DFT results

Formula; Space group; Case; Method; Remark; Formation energy E_f [eV]
C15 NbCo2; Fd-3m; neutral Nb vacancy, Nb-rich limit, 24-atom supercell; PET-OMat-S (machine-learned potential); -; 2.21
In3P2As; P-3m1; neutral In vacancy (next to 3 As and 3 P), 24-atom cell, from the pure elements; PBEsol; doubtful; 2.22
Al4P3Sb; Amm2; neutral Sb-on-Al antisite (next to 2 P and 2 Sb), 32-atom cell, from the pure elements; r2SCAN; doubtful; 3.06
HfZrO4; P-4m2; neutral O vacancy (next to 2 Zr), 24-atom cell, from the pure elements; MACE-MPA-0+D3(BJ) (machine-learned potential); -; 5.84
trigonal Hf2ZrSe6; P-3m1; neutral Hf on the Zr site, 36-atom supercell, referenced to the pure elements; r2SCAN; doubtful: it includes the strain energy of another functional's geometry; 0.03
alpha-WSi2; -; neutral interstitial H atom, W-rich limit, 27-atom supercell; PBE; doubtful: it includes the strain energy of another functional's geometry; 1.72
rhombohedral Ga2Al2AsSb3; R3m; neutral Ga vacancy (next to 4 Sb), 32-atom supercell, referenced to the pure elements; PBEsol; -; 1.94
monoclinic Ge3Si2C; Cm; neutral Ge on the Si site (next to 2 C), 36-atom supercell, referenced to the pure elements; MS2; doubtful: it includes the strain energy of another functional's geometry; 0.14
tetragonal HfZrGeTiO8; I-4; neutral Ge vacancy, 60-atom supercell, referenced to the pure elements; SevenNet-0 (machine-learned potential); -; 10.93
CuPt-ordered In2PAs; R3m; neutral In vacancy (next to 1 As and 3 P), 28-atom cell, from the pure elements; PET-OMat-S+D3(BJ) (machine-learned potential); -; 3.77
trigonal MoVS2Te2; P3m1; neutral Te vacancy (next to 3 Mo), 24-atom supercell, referenced to the pure elements; LDA; doubtful: it includes the strain energy of another functional's geometry; 2.40
TiNbCN; R3m; neutral Nb vacancy, 28-atom cell, from the pure elements; PBE; doubtful: it includes the strain energy of another functional's geometry; 3.30